Computed values

PtNiCuAl3 in P3m1, +2.4% uniaxial strain along [1-100]; DFT (LDA); electronic density of states near the Fermi level (within about 0.2 eV): 0.245 states/eV per atom; longitudinal stress in uniaxial tension (+) or compression (−): 2.998 GPa
Sc2HfIr2 in #164; DFT (LDA); electronic density of states near the Fermi level (within about 0.2 eV): 0.588 states/eV per atom
LuZrGe in #129, with the lattice vectors of ScZrGe; DFT-PBEsol; electronic density of states near the Fermi level (within about 0.2 eV): 0.728 states/eV per atom; directionally averaged bare plasma frequency: 3.649 eV; basal-plane Drude plasma energy ħω_p: 3.974 eV; Drude ħω_p (c-axis component): 2.894 eV; orientationally averaged ρλ figure of merit: 15.20 10⁻¹⁶ Ω m²; bulk resistivity × MFP, basal plane: 12.88 10⁻¹⁶ Ω m²
Ta8Au in I4/mmm; HSE03; electronic density of states near the Fermi level (within about 0.2 eV): 0.620 states/eV per atom
Ag2Cu in #194, with the lattice vectors of Pt2Cu; DFT-PBEsol; electronic density of states near the Fermi level (within about 0.2 eV): 0.263 states/eV per atom; directionally averaged bare plasma frequency: 8.929 eV; basal-plane Drude plasma energy ħω_p: 8.981 eV; Drude ħω_p (c-axis component): 8.824 eV; orientationally averaged ρλ figure of merit: 7.907 10⁻¹⁶ Ω m²; bulk resistivity × MFP, basal plane: 7.726 10⁻¹⁶ Ω m²
HfZrLi2 in #99; DFT-PBEsol; electronic density of states near the Fermi level (within about 0.2 eV): 0.680 states/eV per atom; average v_F: 2.684 10⁵ m/s; polycrystalline shear modulus in the Voigt-Reuss-Hill approximation: 20.83 GPa; Young's modulus E in the Hill approximation: 51.65 GPa; elastic constant C11: 97.21 GPa; elastic constant C12: 6.75 GPa
Fe4Al3 in #139; hybrid DFT (HSE06); electronic density of states near the Fermi level (within about 0.2 eV): 0.263 states/eV per atom; spin polarisation near the Fermi level: -18.72 %; maximum spin magnetic moment on a single atom: 3.004 μ_B
V2Al3 in C2/m, +1% uniaxial strain along [001]; hybrid DFT (HSE06); electronic density of states near the Fermi level (within about 0.2 eV): 0.222 states/eV per atom; E(ε) − E(0): 0.880 meV atom⁻¹; longitudinal stress in uniaxial tension (+) or compression (−): 2.048 GPa